Simulation summary

compound; system; theory; remark; result
an O vacancy in amorphous InGaZnO4 (cooled at 270 K/ps); 168-atom sample no. 6; HSE06 (relaxed in HSE06) + transition-state theory with r2SCAN prefactors; "a learned potential made the glass; not checked against measurements"; "log10 of the defect's diffusivity in cm²/s (at 100 °C, Fermi level at the conduction band minimum, with trapping at charge 0) -17.9; log10 of the defect's diffusivity in cm²/s (at 200 °C, Fermi level at the conduction band minimum, with trapping at charge 0) -14.3; log10 of the defect's diffusivity in cm²/s (at 300 °C, Fermi level at the conduction band minimum, with trapping at charge 0) -12.1; log10 of the defect's diffusivity in cm²/s (at 400 °C, Fermi level at the conduction band minimum, with trapping at charge 0) -10.5"
an O vacancy in amorphous In-Ga-Zn oxide (In:Ga:Zn = 1:4:1); 174-atom sample no. 7; HISS + transition-state theory with r2SCAN prefactors; "a learned potential made the glass; not checked against measurements"; "log10 of the defect's diffusivity in cm²/s (charge +2, at 100 °C) -25.6; log10 of the defect's diffusivity in cm²/s (charge +2, at 200 °C) -20.7; log10 of the defect's diffusivity in cm²/s (charge +2, at 300 °C) -17.6; log10 of the defect's diffusivity in cm²/s (charge +2, at 400 °C) -15.3"
an O vacancy in amorphous In-Ga-Zn oxide (In:Ga:Zn = 4:1:1); 174-atom sample no. 5; DD-PBE0 + transition-state theory with r2SCAN prefactors; "a learned potential made the glass; not checked against measurements; the highest saddle's energy is only estimated; a lower path may be missing"; "log10 of the defect's diffusivity in cm²/s (charge +2, at 100 °C) -22.4; log10 of the defect's diffusivity in cm²/s (charge +2, at 200 °C) -17.7; log10 of the defect's diffusivity in cm²/s (charge +2, at 300 °C) -14.6; log10 of the defect's diffusivity in cm²/s (charge +2, at 400 °C) -12.5"
V_O defect in amorphous In-Zn oxide, In/Zn = 1/5; 150-atom cell, configuration 5; HISS + transition-state theory with r2SCAN prefactors; "a learned potential made the glass; not checked against measurements; the highest saddle's energy is only estimated"; "log10 of the defect's diffusivity in cm²/s (at 100 °C, Fermi level at the conduction band minimum, with trapping at charge 0) -26.6; log10 of the defect's diffusivity in cm²/s (at 200 °C, Fermi level at the conduction band minimum, with trapping at charge 0) -20.9; log10 of the defect's diffusivity in cm²/s (at 300 °C, Fermi level at the conduction band minimum, with trapping at charge 0) -17.2; log10 of the defect's diffusivity in cm²/s (at 400 °C, Fermi level at the conduction band minimum, with trapping at charge 0) -14.6"
interstitial H in amorphous In-Ga-Zn oxide (In:Ga:Zn = 2:3:1); 174-atom sample no. 5; r2SCAN + transition-state theory; "a learned potential made the glass; the activation energy is too high, to judge by measurements"; "log10 of the defect's diffusivity in cm²/s (charge +1, at 100 °C) -22.5; log10 of the defect's diffusivity in cm²/s (charge +1, at 200 °C) -17.9; log10 of the defect's diffusivity in cm²/s (charge +1, at 300 °C) -14.9; log10 of the defect's diffusivity in cm²/s (charge +1, at 400 °C) -12.9"
oxygen vacancy in amorphous Ga2O3; mean of the samples; HSE06 + transition-state theory with r2SCAN prefactors; "a learned potential made the glass; not checked against measurements"; "log10 of the defect's diffusivity in cm²/s (at 100 °C, Fermi level at the conduction band minimum, with trapping at charge 0) -32.5; log10 of the defect's diffusivity in cm²/s (at 200 °C, Fermi level at the conduction band minimum, with trapping at charge 0) -25.8; log10 of the defect's diffusivity in cm²/s (at 300 °C, Fermi level at the conduction band minimum, with trapping at charge 0) -21.4; log10 of the defect's diffusivity in cm²/s (at 400 °C, Fermi level at the conduction band minimum, with trapping at charge 0) -18.3"
V_O defect in amorphous In-Ga oxide, In/Ga = 1/5; mean of the samples; HSE06 (relaxed in HSE06) + transition-state theory with r2SCAN prefactors; "a learned potential made the glass; not checked against measurements"; "log10 of the defect's diffusivity in cm²/s (charge +2, at 100 °C) -22.4; log10 of the defect's diffusivity in cm²/s (charge +2, at 200 °C) -18.0; log10 of the defect's diffusivity in cm²/s (charge +2, at 300 °C) -15.1; log10 of the defect's diffusivity in cm²/s (charge +2, at 400 °C) -13.1"
H at an interstitial site in amorphous In-Zn oxide (In:Zn = 5:1 at. ratio); mean of the samples; HISS + transition-state theory with r2SCAN prefactors; "a learned potential made the glass; the activation energy is too high, to judge by measurements"; "log10 of the defect's diffusivity in cm²/s (charge +1, at 100 °C) -18.6; log10 of the defect's diffusivity in cm²/s (charge +1, at 200 °C) -14.9; log10 of the defect's diffusivity in cm²/s (charge +1, at 300 °C) -12.5; log10 of the defect's diffusivity in cm²/s (charge +1, at 400 °C) -10.8"